Simulation summary

Compound & Space group & System & Method & Remark & Result \\
\hline
Sc2S3 & C2/m & conduction electrons & HSE06 + spin-orbit coupling & - & highest power factor over relaxation time (300 K) 11 ×10¹⁰ W/(m K² s); highest power factor over relaxation time (600 K) 30 ×10¹⁰ W/(m K² s); highest power factor over relaxation time (900 K) 48 ×10¹⁰ W/(m K² s) \\
ordered In0.5Al0.5N & Pmc21 & hole transport & r2SCAN + spin-orbit coupling & - & highest power factor over relaxation time (300 K) 8.0 ×10¹⁰ W/(m K² s); highest power factor over relaxation time (600 K) 22 ×10¹⁰ W/(m K² s); highest power factor over relaxation time (900 K) 44 ×10¹⁰ W/(m K² s) \\
B2 ZrRu & Pm-3m & holes & r2SCAN + spin-orbit coupling & The undoped crystal's own electrons and holes change the coefficient by 10 μV/K or more up to 10²¹ per cm³ at 300 K, up to 10²¹ at 600 K and up to 10²¹ at 900 K, and the second set's often at heavier doping and lower temperature too. Those values hang on the overlap, and on giving electrons and holes the same relaxation time. HSE06 gives these bands no gap & highest power factor over relaxation time (300 K) 0.98 ×10¹⁰ W/(m K² s); highest power factor over relaxation time (600 K) 3.4 ×10¹⁰ W/(m K² s); highest power factor over relaxation time (900 K) 5.9 ×10¹⁰ W/(m K² s) \\
C4H14CdCl4N2 & P21/c & conduction electrons & HSE06 + spin-orbit coupling & - & highest power factor over relaxation time (300 K) 4.8 ×10¹⁰ W/(m K² s); highest power factor over relaxation time (600 K) 12 ×10¹⁰ W/(m K² s); highest power factor over relaxation time (900 K) 19 ×10¹⁰ W/(m K² s) \\
Ba2LaSbO6 & C2/m & conduction electrons & r2SCAN + spin-orbit coupling & - & highest power factor over relaxation time (with a coefficient of at least 100 microvolt per K, 300 K) 5.4 ×10¹⁰ W/(m K² s) \\
CaTaO2N & Pmc21 & electrons & HSE06 + spin-orbit coupling & - & highest power factor over relaxation time (with a coefficient of at least 100 microvolt per K, 300 K) 4.5 ×10¹⁰ W/(m K² s) \\
In2SeS2 & I41md & conduction electrons & r2SCAN + spin-orbit coupling & - & highest power factor over relaxation time (300 K) 2.1 ×10¹⁰ W/(m K² s); highest power factor over relaxation time (600 K) 5.7 ×10¹⁰ W/(m K² s); highest power factor over relaxation time (900 K) 10 ×10¹⁰ W/(m K² s) \\
BaMg(CO3)2 & R-3c & electrons & HSE06 + spin-orbit coupling & - & highest power factor over relaxation time (300 K) 6.7 ×10¹⁰ W/(m K² s); highest power factor over relaxation time (600 K) 20 ×10¹⁰ W/(m K² s); highest power factor over relaxation time (900 K) 34 ×10¹⁰ W/(m K² s) \\
Rb2TeSe2 & Cmc21 & hole transport & HSE06 + spin-orbit coupling & - & highest power factor over relaxation time (300 K) 7.9 ×10¹⁰ W/(m K² s); highest power factor over relaxation time (600 K) 17 ×10¹⁰ W/(m K² s); highest power factor over relaxation time (900 K) 21 ×10¹⁰ W/(m K² s) \\
PrTeCl & P4/nmm & hole transport & HSE06 hybrid DFT & - & highest power factor over relaxation time (300 K) 12 ×10¹⁰ W/(m K² s); highest power factor over relaxation time (600 K) 25 ×10¹⁰ W/(m K² s); highest power factor over relaxation time (900 K) 37 ×10¹⁰ W/(m K² s) \\
NaLuS2 & R-3m & hole transport & HSE06 + spin-orbit coupling & - & highest power factor over relaxation time (300 K) 9.7 ×10¹⁰ W/(m K² s); highest power factor over relaxation time (600 K) 30 ×10¹⁰ W/(m K² s); highest power factor over relaxation time (900 K) 52 ×10¹⁰ W/(m K² s) \\
ordered Cd0.25Zn0.75O & P3m1 & hole transport & HSE06 + spin-orbit coupling & - & highest power factor over relaxation time (300 K) 10 ×10¹⁰ W/(m K² s); highest power factor over relaxation time (600 K) 19 ×10¹⁰ W/(m K² s); highest power factor over relaxation time (900 K) 32 ×10¹⁰ W/(m K² s) \\
SrGaPO & P63mc & hole transport & HSE06 + spin-orbit coupling & - & highest power factor over relaxation time (with a coefficient of at least 100 microvolt per K, 300 K) 11 ×10¹⁰ W/(m K² s) \\
BiInSeS2 & P21/m & conduction electrons & r2SCAN + spin-orbit coupling & The undoped crystal's own electrons and holes change the coefficient by 10 μV/K or more up to 10¹⁸ per cm³ at 900 K, and the second set's often at heavier doping and lower temperature too. Those values hang on the gap, and on giving electrons and holes the same relaxation time. r2SCAN usually makes a gap too narrow. HSE06 gives these bands a gap of 1.35 eV & highest power factor over relaxation time (300 K) 4.1 ×10¹⁰ W/(m K² s); highest power factor over relaxation time (600 K) 11 ×10¹⁰ W/(m K² s); highest power factor over relaxation time (900 K) 15 ×10¹⁰ W/(m K² s) \\
SrSnS2 & P21/c & hole transport & HSE06 + spin-orbit coupling & - & highest power factor over relaxation time (300 K) 5.8 ×10¹⁰ W/(m K² s); highest power factor over relaxation time (600 K) 17 ×10¹⁰ W/(m K² s); highest power factor over relaxation time (900 K) 29 ×10¹⁰ W/(m K² s) \\
InAlSnF6 & Cm & conduction electrons & r2SCAN + spin-orbit coupling & - & highest power factor over relaxation time (300 K) 9.2 ×10¹⁰ W/(m K² s); highest power factor over relaxation time (600 K) 28 ×10¹⁰ W/(m K² s); highest power factor over relaxation time (900 K) 44 ×10¹⁰ W/(m K² s) \\